{"compound": "w-BN", "space_group": "P63mc", "method": "MACE-MPA-0 (machine-learned potential)", "ΔHf [eV per atom]": -1.25, "experiment": "formation enthalpy -262 kJ/mol (w-BN (wurtzitic), 298 K, derived from measured w-BN to h-BN transformation enthalpy, differential scanning calorimetry)"}
{"compound": "2H-GeC", "system": "B4-type starting model", "method": "PBEsol", "ΔHf [eV per atom]": 0.36}
{"compound": "orthorhombic InGaAsSb", "space_group": "Pmm2", "method": "PET-OMat-S (machine-learned potential)", "ΔHf [eV per atom]": -0.16}
{"compound": "tetragonal Mn6SnGeC2", "space_group": "P4/mmm", "method": "PBE", "remark": "doubtful: it includes the strain energy of another functional's geometry", "ΔHf [eV per atom]": -0.04}
{"compound": "orthorhombic Ru3NiCuAl3", "space_group": "Amm2", "method": "RPBE", "remark": "doubtful: it includes the strain energy of another functional's geometry", "ΔHf [eV per atom]": -0.39}
{"compound": "CrVO3", "space_group": "R3c", "method": "PBEsol", "ΔHf [eV per atom]": -2.15}
{"compound": "InBP2", "space_group": "P3m1", "method": "PBEsol", "ΔHf [eV per atom]": 0.15}
{"compound": "α-quartz SiO2", "space_group": "P3121", "method": "PBE", "ΔHf [eV per atom]": -2.80, "experiment": "formation enthalpy -3.1471 eV/atom (alpha quartz)"}
{"compound": "trigonal Ge2VSbS5", "space_group": "P3m1", "method": "r2SCAN", "remark": "doubtful: it includes the strain energy of another functional's geometry", "ΔHf [eV per atom]": -0.41}
{"compound": "trigonal Al2NP", "space_group": "P3m1", "method": "MACE-MPA-0 (machine-learned potential)", "remark": "doubtful: it includes the strain energy of another functional's geometry", "ΔHf [eV per atom]": -0.51}
{"compound": "trigonal Al8NAs4Sb3", "space_group": "P3m1", "method": "LDA", "ΔHf [eV per atom]": -0.30}
{"compound": "B20 NiSi", "space_group": "P213", "method": "PET-OMat-S (machine-learned potential)", "ΔHf [eV per atom]": -0.40, "experiment": "NiSi (Pnma): formation enthalpy -89.6 kJ/mol, or -0.464 eV/atom (298 K)"}
{"compound": "SiIn", "space_group": "P63mc", "method": "PBE", "ΔHf [eV per atom]": 0.48}
{"compound": "cubic Sn2ZrTiO6", "space_group": "Fm-3m", "method": "rSCAN", "remark": "doubtful: it includes the strain energy of another functional's geometry", "ΔHf [eV per atom]": -2.47}
{"compound": "trigonal TaSnS2Se2", "space_group": "P3m1", "method": "MACE-MPA-0 (machine-learned potential)", "remark": "doubtful: it includes the strain energy of another functional's geometry", "ΔHf [eV per atom]": -0.56}
{"compound": "orthorhombic In2Ga2P3Sb", "space_group": "Amm2", "method": "LAK", "remark": "doubtful: it includes the strain energy of another functional's geometry", "ΔHf [eV per atom]": -0.36}